Simulation summary

## reactant complex of the gas-phase oxidative addition MoCp(CO)(NO) + NH3 → MoH(NH2)Cp(CO)(NO), singlet spin state
PW6B95-D3(BJ)//ωB97X-D3(BJ) (ωB97X-V for some structures) results
remark: not checked against measurements
relative enthalpy ΔH at 298 K (isolated reactants taken as zero): -133.8 kJ mol⁻¹

## intermediate complex in the ligand exchange SiCl<sub>4</sub> + AlH(CH<sub>3</sub>)<sub>2</sub> → SiHCl<sub>3</sub> + Al(CH<sub>3</sub>)<sub>2</sub>Cl in the gas phase, singlet, both breaking and forming bonds present
r2SCAN-D4//ωB97X-D3(BJ) results
remark: not checked against measurements
relative enthalpy ΔH at 298 K (isolated reactants taken as zero): -15.6 kJ mol⁻¹

## product complex for the gas-phase ligand-exchange reaction AlF<sub>3</sub> + AlH<sub>3</sub> → AlHF<sub>2</sub> + AlH<sub>2</sub>F, singlet spin state
PBE0-D3(BJ)//ωB97X-D3(BJ) results
remark: not checked against measurements
relative enthalpy ΔH at 298 K (isolated reactants taken as zero): -205.0 kJ mol⁻¹

## reactant complex of the gas-phase reaction Al(CH3CH(CH3)O)(CH3)2 + cyclo[NHSiH2NHSiH2] → Al(cyclo[NSiH2NHSiH2])(CH3CH(CH3)O)(CH3) + CH4, singlet; second reactant: a molecular model of a silazane ring of two Si; surface modeled: silicon nitride
PW6B95-D3(BJ)//ωB97X-D3(BJ) results
remark: not checked against measurements; a structure keeps a stray imaginary mode
relative enthalpy ΔH at 298 K (isolated reactants taken as zero): -94.1 kJ mol⁻¹

## the product complex of the gas-phase ligand exchange InCl3 + AlH(CH3)2 → InHCl2 + Al(CH3)2Cl, singlet
r2SCAN-D4//ωB97X-D3(BJ) results
remark: not checked against measurements
relative enthalpy ΔH at 298 K (isolated reactants taken as zero): -215.4 kJ mol⁻¹

## product complex of the gas-phase ligand exchange Cu(hfac)(vtms) + AlH3 → CuH(vtms) + AlH2(hfac), singlet; hfac: hexafluoroacetylacetonate, vtms: vinyltrimethylsilane, SiC5H12
ωB97M-V//ωB97X-D3(BJ) results
remark: not checked against measurements
relative enthalpy ΔH at 298 K (isolated reactants taken as zero): -181.7 kJ mol⁻¹

## reactant-side complex (C<sub>6</sub>H<sub>5</sub>NH<sub>2</sub> + Si(OH)(OSiH<sub>3</sub>)<sub>3</sub> → H<sub>2</sub>O + Si(OSiH<sub>3</sub>)<sub>3</sub>(NHC<sub>6</sub>H<sub>5</sub>), gas phase), singlet; second reactant: a molecular model of a lone silanol; surface modeled: silica
PBE0-D3(BJ)//ωB97X-D3(BJ) results
remark: not checked against measurements
relative enthalpy ΔH at 298 K (isolated reactants taken as zero): -31.3 kJ mol⁻¹

## reactant complex of the gas-phase reaction Hf(CH3O)(MeCp)2(CH3) + Si(OH)(NH2)3 → Hf(OSi(NH2)3)(MeCp)2(CH3) + CH3OH, singlet; second reactant: a molecular model of a silanol on nitride; surface modeled: silicon nitride
r2SCAN-D4//ωB97X-D3(BJ) results
remark: not checked against measurements
relative enthalpy ΔH at 298 K (isolated reactants taken as zero): -39.0 kJ mol⁻¹

## encounter complex in the gas-phase protolytic reaction of NiCl<sub>2</sub> with HCOOH yielding Ni(HCOO)Cl and HCl, triplet multiplicity
r2SCAN-D4//ωB97X-D3(BJ) results
remark: not checked against measurements
relative enthalpy ΔH at 298 K (isolated reactants taken as zero): -101.3 kJ mol⁻¹

## an intermediate of the gas-phase addition RuO4 + BH3 → RuH(O)3(BH2O), singlet, with both the old and the new bonds
ωB97M-V//ωB97X-D3(BJ) (ωB97X-V for some structures) results
remark: not checked against measurements
relative enthalpy ΔH at 298 K (isolated reactants taken as zero): -30.5 kJ mol⁻¹

## reactant complex (RC) for the ligand-exchange reaction TaF<sub>5</sub> + Zn(C<sub>2</sub>H<sub>5</sub>)<sub>2</sub> → Ta(C<sub>2</sub>H<sub>5</sub>)F<sub>4</sub> + Zn(C<sub>2</sub>H<sub>5</sub>)F in the gas phase, singlet spin state
ωB97M-V//ωB97X-D3(BJ) results
remark: not checked against measurements
relative enthalpy ΔH at 298 K (isolated reactants taken as zero): -28.2 kJ mol⁻¹

## gas-phase adduct of RhCl(CO)<sub>2</sub> with SiH<sub>2</sub>Cl<sub>2</sub> preceding the silylation step that forms Rh(SiHCl<sub>2</sub>)(CO)<sub>2</sub> and HCl, singlet spin state
ωB97M-V//ωB97X-D3(BJ) results
remark: not checked against measurements
relative enthalpy ΔH at 298 K (isolated reactants taken as zero): -81.4 kJ mol⁻¹

## the reactant complex of the gas-phase ligand exchange TiF4 + Al(CH3)2Cl → TiClF3 + Al(CH3)2F, singlet
r2SCAN-D4//ωB97X-D3(BJ) results
remark: not checked against measurements
relative enthalpy ΔH at 298 K (isolated reactants taken as zero): -56.3 kJ mol⁻¹

## pre-abstraction complex for AlH(CH<sub>3</sub>)<sub>2</sub> + O → Al(CH<sub>3</sub>)<sub>2</sub> + OH (gas phase), triplet multiplicity
ωB97M-V//ωB97X-D3(BJ) results
remark: not checked against measurements
relative enthalpy ΔH at 298 K (isolated reactants taken as zero): -156.1 kJ mol⁻¹

## product complex of the gas-phase silylation Rh(C2H4)2(acac) + Si2H6 → Rh(C2H4)2(SiH3) + SiH3OC(CH3)(CHC(CH3)(O)), singlet; acac: acetylacetonate
PW6B95-D3(BJ)//ωB97X-D3(BJ) results
remark: not checked against measurements
relative enthalpy ΔH at 298 K (isolated reactants taken as zero): -116.1 kJ mol⁻¹

## reactant complex of the gas-phase reaction Ru(C2H5)Cp(CO) + C6H5OH → RuH(OC6H5)(C2H5)Cp(CO), singlet; second reactant: a molecular model of a phenolic hydroxyl; surface modeled: an oxidised carbon mask, or a resist
PW6B95-D3(BJ)//ωB97X-D3(BJ) results
remark: not checked against measurements
relative enthalpy ΔH at 298 K (isolated reactants taken as zero): -31.8 kJ mol⁻¹

## product complex for the gas-phase ligand-exchange reaction RhF<sub>6</sub> + AlH<sub>3</sub> → RhHF<sub>5</sub> + AlH<sub>2</sub>F, quartet state
r2SCAN-D4//ωB97X-D3(BJ) results
remark: not checked against measurements
relative enthalpy ΔH at 298 K (isolated reactants taken as zero): -548.5 kJ mol⁻¹

## exit-channel complex of the gas-phase WOCl<sub>4</sub> + SiH<sub>3</sub> → WOCl<sub>3</sub> + SiH<sub>3</sub>Cl abstraction, doublet state
ωB97M-V//ωB97X-D3(BJ) results
remark: not checked against measurements; strong spin-orbit coupling is left out
relative enthalpy ΔH at 298 K (isolated reactants taken as zero): -228.7 kJ mol⁻¹

## gas-phase adduct of WCl<sub>5</sub> with SiH<sub>3</sub>N(CH<sub>3</sub>)<sub>2</sub> preceding ligand exchange to W(N(CH<sub>3</sub>)<sub>2</sub>)Cl<sub>4</sub> and SiH<sub>3</sub>Cl, doublet state
PBE0-D3(BJ)//ωB97X-D3(BJ) results
remark: not checked against measurements; strong spin-orbit coupling is left out
relative enthalpy ΔH at 298 K (isolated reactants taken as zero): -80.7 kJ mol⁻¹

## the product complex of the gas-phase ligand exchange SiH2Cl2 + Al(N(CH3)2)3 → SiHCl2N(CH3)2 + AlH(N(CH3)2)2, singlet
ωB97M-V//ωB97X-D3(BJ) results
remark: not checked against measurements
relative enthalpy ΔH at 298 K (isolated reactants taken as zero): -96.2 kJ mol⁻¹

## gas-phase complex formed between HfI<sub>4</sub> and SiF(OH)(OSiH<sub>3</sub>)<sub>2</sub> before they react to yield Hf(OSiF(OSiH<sub>3</sub>)<sub>2</sub>)I3 and HI, singlet; second reactant: a molecular model of a silanol beside a fluoride; surface modeled: silica
r2SCAN-D4//ωB97X-D3(BJ) results
remark: not checked against measurements
relative enthalpy ΔH at 298 K (isolated reactants taken as zero): -54.0 kJ mol⁻¹

## product complex for the gas-phase ligand-exchange reaction ScCl<sub>3</sub> + SiH<sub>2</sub>I<sub>2</sub> → ScCl<sub>2</sub>I + SiH<sub>2</sub>ClI, singlet spin state
ωB97M-V//ωB97X-D3(BJ) results
remark: not checked against measurements
relative enthalpy ΔH at 298 K (isolated reactants taken as zero): -69.9 kJ mol⁻¹

## the reactant complex of the gas-phase abstraction NbF5 + SiCl3 → NbF4 + SiCl3F, doublet
PBE0-D3(BJ)//ωB97X-D3(BJ) results
remark: not checked against measurements
relative enthalpy ΔH at 298 K (isolated reactants taken as zero): -14.6 kJ mol⁻¹

## reactant complex (RC) for the ligand-exchange reaction PtF<sub>6</sub> + Si<sub>2</sub>H<sub>6</sub> → PtHF<sub>5</sub> + SiH<sub>3</sub>SiH<sub>2</sub>F in the gas phase, triplet multiplicity
ωB97M-V//ωB97X-D3(BJ) results
remark: not checked against measurements; strong spin-orbit coupling is left out
relative enthalpy ΔH at 298 K (isolated reactants taken as zero): -257.3 kJ mol⁻¹

## the product complex of the gas-phase silylation CoCp2 + SiH4 → Co(SiH3)Cp + CpH, doublet
PBE0-D3(BJ)//ωB97X-D3(BJ) results
remark: not checked against measurements
relative enthalpy ΔH at 298 K (isolated reactants taken as zero): 37.7 kJ mol⁻¹

## reactant complex of the gas-phase reaction Ru(C2H5)Cp(CO) + SiH3OH → RuH(OSiH3)(C2H5)Cp(CO), singlet; second reactant: a molecular model of a lone silanol, in its smallest model; surface modeled: silica
r2SCAN-D4//ωB97X-D3(BJ) results
remark: not checked against measurements
relative enthalpy ΔH at 298 K (isolated reactants taken as zero): -29.8 kJ mol⁻¹

## the reactant complex of the gas-phase protolysis WCl5 + (CH3)2NNH2 → W(CH3N(CH3)NH)Cl4 + HCl, doublet
PW6B95-D3(BJ)//ωB97X-D3(BJ) results
remark: not checked against measurements; strong spin-orbit coupling is left out
relative enthalpy ΔH at 298 K (isolated reactants taken as zero): -114.9 kJ mol⁻¹

## product complex of the gas-phase protolysis Ir(acac)(cod) + CH3OH → Ir(CH3O)(cod) + Hacac, singlet; Hacac: acetylacetone (enol), acac: acetylacetonate, cod: 1,5-cyclooctadiene
r2SCAN-D4//ωB97X-D3(BJ) results
remark: not checked against measurements
relative enthalpy ΔH at 298 K (isolated reactants taken as zero): 49.9 kJ mol⁻¹

## product complex for the gas-phase ligand-exchange reaction Al(C<sub>2</sub>H<sub>5</sub>)<sub>3</sub> + Si<sub>2</sub>H<sub>6</sub> → AlH(C<sub>2</sub>H<sub>5</sub>)<sub>2</sub> + CH<sub>3</sub>CH<sub>2</sub>SiH<sub>2</sub>SiH<sub>3</sub>, singlet spin state
PBE0-D3(BJ)//ωB97X-D3(BJ) results
remark: not checked against measurements
relative enthalpy ΔH at 298 K (isolated reactants taken as zero): -38.3 kJ mol⁻¹

## reactant complex (RC) for the ligand-exchange reaction CuCl + BH<sub>3</sub> → CuH + BH<sub>2</sub>Cl in the gas phase, singlet spin state
PW6B95-D3(BJ)//ωB97X-D3(BJ) results
remark: not checked against measurements
relative enthalpy ΔH at 298 K (isolated reactants taken as zero): -102.9 kJ mol⁻¹

## the reactant complex of the gas-phase reaction Al(CH3)3 + B(OH)(OSiH3)2 → Al(OB(OSiH3)2)(CH3)2 + CH4, singlet; second reactant: a molecular model of boron's hydroxyl; surface modeled: silica
PBE0-D3(BJ)//ωB97X-D3(BJ) results
remark: not checked against measurements
relative enthalpy ΔH at 298 K (isolated reactants taken as zero): -64.1 kJ mol⁻¹

## reactant complex of the gas-phase ligand exchange CuCl + SiH3N(CH3)2 → Cu(N(CH3)2) + SiH3Cl, singlet spin state
PW6B95-D3(BJ)//ωB97X-D3(BJ) results
remark: not checked against measurements
relative enthalpy ΔH at 298 K (isolated reactants taken as zero): -147.0 kJ mol⁻¹